DFT results

| compound | case | method | CBM depth below vacuum [eV] |
|---|---|---|---|
| Ga2Al2P3Cl3 | (100) slab, about 10 Å thick (on the ordered crystal's own axes), with Sb for the outermost P | HSE06@PBE | 3.44 |